Computed values

Co2Te3 (R-3), reaction: release_Te
functional: the RPA on a reaction (on r²SCAN's orbitals, with some energies from PBEsol)
remark: from its rivals
energy to give off solid Te by the RPA: 0.29 eV per Te atom